Simulation summary

At the DFT-r2SCAN level, CaMgF4 in P4/mmm, tetragonal (remark: doubtful: the cell is unstable against strain in DFT) shows an elastic constant C11 of 158.6 GPa, an elastic constant C12 of 98.58 GPa, an elastic constant C13 of 47.88 GPa, an elastic constant C33 of 233.5 GPa and an elastic constant C44 of -76.13 GPa.
According to DFT-PBEsol, titanium nitride fluoride (TiNF) in F-43m, cubic (remark: doubtful: the cell is unstable against strain in DFT) has an elastic constant C11 of 497.8 GPa, an elastic constant C12 of 87.17 GPa and an elastic constant C44 of -101.3 GPa.
According to SevenNet-l3i5 (machine-learned potential), lutetium hexaboride (LuB6) in Pm-3m, cubic has an elastic constant C11 of 365.1 GPa, an elastic constant C12 of 73.23 GPa and an elastic constant C44 of -5.83 GPa.
At the MACE-MPA-0 (machine-learned potential) level, SnZnO2 in P-4m2, tetragonal (remark: doubtful: it relaxed to a cell whose proportions differ from the given one's by over 8%) shows an elastic constant C11 of 100.7 GPa, an elastic constant C12 of 48.67 GPa, an elastic constant C13 of 86.65 GPa, an elastic constant C33 of 161.5 GPa and an elastic constant C44 of -66.19 GPa.
According to MACE-MPA-0 (machine-learned potential), Ta in Fm-3m (remark: doubtful: the cell is unstable against strain in DFT) has an elastic constant C11 of 85.88 GPa, an elastic constant C12 of 230.7 GPa and an elastic constant C44 of -9.10 GPa.
At the DFT-PBEsol level, Cu4NH in P-43m (remark: doubtful: the cell is unstable against strain in DFT) shows an elastic constant C11 of 140.7 GPa, an elastic constant C12 of 127.3 GPa and an elastic constant C44 of -5.59 GPa.
According to PET-MAD-S 1.6+D3(BJ) (machine-learned potential), tin dioxide (SnO2) in P42/nmc, tetragonal (remark: doubtful: the cell is unstable against strain in DFT) has an elastic constant C11 of 295.8 GPa, an elastic constant C12 of 281.6 GPa, an elastic constant C13 of 79.42 GPa, an elastic constant C33 of 215.6 GPa and an elastic constant C44 of -37.00 GPa.
At the DFT-PBEsol level, Ca2H3PO6 in P-62m, hexagonal (remark: doubtful: the cell is unstable against strain in DFT) shows an elastic constant C11 of 111.2 GPa, an elastic constant C12 of 69.99 GPa, an elastic constant C13 of 33.56 GPa, an elastic constant C33 of 115.8 GPa and an elastic constant C44 of -62.05 GPa.
At the MACE-MPA-0 (machine-learned potential) level, TiMg in Pm-3m, cubic shows an elastic constant C11 of 64.01 GPa, an elastic constant C12 of 68.03 GPa and an elastic constant C44 of 66.21 GPa.
At the MACE-MPA-0 (machine-learned potential) level, CuInCl4 in R-3m shows an elastic constant C11 of 22.22 GPa, an elastic constant C12 of 23.58 GPa, an elastic constant C13 of 9.47 GPa, an elastic constant C33 of 26.09 GPa and an elastic constant C44 of 9.43 GPa.
According to rVV10, YIr in Pm-3m, cubic (fixed LuIr cell) (remark: doubtful: differences from other cells or methods may come from unequal k-meshes, smearings or other settings) has an elastic constant C11 of 88.54 GPa and an elastic constant C12 of 207.5 GPa.
At the PET-OMAD-S (machine-learned potential) level, MoPdGe in P4/nmm, tetragonal shows an elastic constant C11 of 203.5 GPa, an elastic constant C12 of 200.0 GPa, an elastic constant C13 of 125.6 GPa, an elastic constant C33 of 334.2 GPa and an elastic constant C44 of -43.02 GPa.
At the PET-OMat-S (machine-learned potential) level, bct tin in I4/mmm, tetragonal shows an elastic constant C11 of 52.20 GPa, an elastic constant C12 of 57.70 GPa, an elastic constant C13 of 34.93 GPa, an elastic constant C33 of 57.16 GPa and an elastic constant C44 of 6.18 GPa.
At the DFT-PBEsol level, Ga2AlN2Sb in P3m1, trigonal (remark: doubtful: the cell is unstable against strain in DFT) shows an elastic constant C11 of 204.1 GPa, an elastic constant C12 of 91.72 GPa, an elastic constant C13 of 15.46 GPa, an elastic constant C33 of 61.00 GPa and an elastic constant C44 of -33.24 GPa.
According to PBE+D3(BJ), magnesium titanate (MgTiO3) in P4mm, tetragonal (remark: doubtful: the cell is unstable against strain in DFT) has an elastic constant C11 of 169.1 GPa, an elastic constant C12 of 41.02 GPa, an elastic constant C13 of 46.55 GPa, an elastic constant C33 of 78.93 GPa and an elastic constant C44 of -82.90 GPa.
At the PET-OMAD-S (machine-learned potential) level, InBN2 in P3m1, trigonal (remark: doubtful: the cell is unstable against strain in DFT) shows an elastic constant C11 of 97.85 GPa, an elastic constant C12 of 248.5 GPa, an elastic constant C13 of 110.1 GPa, an elastic constant C33 of 547.2 GPa and an elastic constant C44 of 62.78 GPa.
At the MACE-MPA-0+D3(BJ) (machine-learned potential) level, Y2Te2S in R-3m, rhombohedral shows an elastic constant C11 of 51.54 GPa, an elastic constant C12 of 0.90 GPa, an elastic constant C13 of 7.38 GPa, an elastic constant C33 of 39.87 GPa and an elastic constant C44 of 0.57 GPa.
At the PET-OMAD-S (machine-learned potential) level, Mo4O5 in I4/m, tetragonal (remark: doubtful: the cell's symmetry or starting geometry may have kept it from a lower structure) shows an elastic constant C11 of 163.5 GPa, an elastic constant C12 of 418.2 GPa, an elastic constant C13 of 187.2 GPa, an elastic constant C33 of 495.1 GPa and an elastic constant C44 of -17.93 GPa.
According to MACE-MPA-0 (machine-learned potential), ZrNbO4 in P-4m2 has an elastic constant C11 of 314.8 GPa, an elastic constant C12 of 225.0 GPa, an elastic constant C13 of 83.54 GPa, an elastic constant C33 of 280.4 GPa and an elastic constant C44 of -36.18 GPa.
According to EAM (force field), Cu5Co3 in Im-3m, cubic has an elastic constant C11 of 112.4 GPa, an elastic constant C12 of 128.1 GPa and an elastic constant C44 of 93.28 GPa.
According to DFT (LDA), β-titanium (remark: doubtful: the cell is unstable against strain in DFT) has an elastic constant C11 of 119.6 GPa, an elastic constant C12 of 129.5 GPa and an elastic constant C44 of 36.86 GPa.
According to PET-OMat-S (machine-learned potential), VNi5Co4 in P4/mmm, tetragonal has an elastic constant C11 of 159.2 GPa, an elastic constant C12 of 251.7 GPa, an elastic constant C13 of 138.3 GPa, an elastic constant C33 of 319.5 GPa and an elastic constant C44 of 104.3 GPa.
According to r2SCAN+D3(BJ), yttrium monobromide (YBr) in P-3m1, trigonal (remark: doubtful: the cell is unstable against strain in DFT) has an elastic constant C11 of 34.10 GPa, an elastic constant C12 of 52.56 GPa, an elastic constant C13 of 9.31 GPa, an elastic constant C33 of 38.36 GPa and an elastic constant C44 of 2.49 GPa.
According to SevenNet-0 (machine-learned potential), MgSnZn2O4 in P-42m, tetragonal has an elastic constant C11 of 121.7 GPa, an elastic constant C12 of 90.76 GPa, an elastic constant C13 of 89.02 GPa, an elastic constant C33 of 116.7 GPa and an elastic constant C44 of -9.98 GPa.
According to PET-OMat-S (machine-learned potential), Rb5AgTe3 in P-62m, hexagonal has an elastic constant C11 of 19.78 GPa, an elastic constant C12 of 19.24 GPa, an elastic constant C13 of -1.67 GPa, an elastic constant C33 of 16.67 GPa and an elastic constant C44 of -1.21 GPa.
At the PET-MAD-S 1.6 (machine-learned potential) level, In4BP3Sb2 in R3m shows an elastic constant C11 of 58.02 GPa, an elastic constant C12 of 60.00 GPa, an elastic constant C13 of 40.24 GPa, an elastic constant C33 of 128.6 GPa and an elastic constant C44 of 23.93 GPa.
At the SevenNet-l3i5 (machine-learned potential) level, Zn4GeSiO8 in P3m1 shows an elastic constant C11 of 115.8 GPa, an elastic constant C12 of 121.9 GPa, an elastic constant C13 of 77.27 GPa, an elastic constant C33 of 278.5 GPa and an elastic constant C44 of 36.70 GPa.
At the PET-OMAD-S (machine-learned potential) level, Sn3Sb4 in P63/m shows an elastic constant C11 of 3.35 GPa, an elastic constant C12 of 21.74 GPa, an elastic constant C13 of 11.46 GPa, an elastic constant C33 of 34.94 GPa and an elastic constant C44 of 9.48 GPa.
At the r2SCAN+D3(BJ) level, yttrium monochloride (YCl) in P-3m1, trigonal (remark: doubtful: the cell is unstable against strain in DFT) shows an elastic constant C11 of 10.49 GPa, an elastic constant C12 of 79.64 GPa, an elastic constant C13 of 10.84 GPa, an elastic constant C33 of 37.34 GPa and an elastic constant C44 of -4.95 GPa.
According to PET-OMat-S (machine-learned potential), Tl5AgSe3 in P-62m, hexagonal has an elastic constant C11 of 26.18 GPa, an elastic constant C12 of 31.78 GPa, an elastic constant C13 of 5.57 GPa, an elastic constant C33 of 18.65 GPa and an elastic constant C44 of 0.57 GPa.
At the WC level, BaPbCl6 in R-3m, rhombohedral (remark: doubtful: the cell is unstable against strain in DFT) shows an elastic constant C11 of 24.05 GPa, an elastic constant C12 of 23.66 GPa, an elastic constant C13 of 26.76 GPa, an elastic constant C33 of 78.46 GPa and an elastic constant C44 of 12.87 GPa.
At the PET-OMat-S (machine-learned potential) level, MnIrPt4Al2 in R-3m, rhombohedral shows an elastic constant C11 of 256.2 GPa, an elastic constant C12 of 213.2 GPa, an elastic constant C13 of 138.2 GPa, an elastic constant C33 of 201.9 GPa and an elastic constant C44 of 17.38 GPa.